Simulation summary

[r2SCAN] NbFe2 (#227): bulk elastic modulus = 181 GPa
[HSE06+D3] C2ZnN2S2 (C2/m), at 0.5 GPa: calculated min. direct gap = 3.315 eV
[PBEsol] Cd3Be2S3Te2 (I-4m2) (remark: doubtful): hole effective mass (harmonic mean over directions) = 0.580 m_0
[r2SCAN] Fe3Pb2 (R-3m) (remark: doubtful: it includes the strain energy of another functional's geometry): ΔH_f = 0.30 eV/atom
[HSE06] LaIr2AsSi (I4mm): ΔH_f = -1.06 eV/atom
[r2SCAN+D3(BJ)-ATM] Ta2V3Rh (#166): density of states within about 0.2 eV of the Fermi energy = 1.032 states/eV per atom
[PBEsol] Ga4Al3P6As (R3m): conduction-band effective mass = 0.36 m_0
[r2SCAN+D3(BJ)] cinnabar HgTe (remark: doubtful): conduction-band effective mass = 0.39 m_0 [measured: HgTe (F-43m): electron mass = 0.031 m_e (conduction-band minimum at Gamma8)]
[HSE06+D3(BJ)] C8H6N2O2Se4 (#2), at p = 1.5 GPa: V/N = 11.8 A^3/atom
[M06-SX] chalcostibite CuSbS2: lowest photon energy hν with α ≥ 10 μm⁻¹ = 2.609 eV, 589 nm reflectivity = 33.48 %, RI at 589 nm = 3.747, extinction coefficient at 589 nm = 0.006, RI at 193 nm = 2.232, extinction coefficient at 193 nm = 1.796
[r2SCAN] V3Nb3Ge2Si (P-62m), spins alternating (0001) planes: total magnetic moment per atom = 0.00 Bohr magnetons per atom
[PBEsol] moissanite-6H (SiC), [1-100]–[11-20] shear strain: +2.25%: conduction-band effective mass = 0.46 m_0 [measured: unstrained SiC (6H, P63mc): electron mass = 0.69 m_e]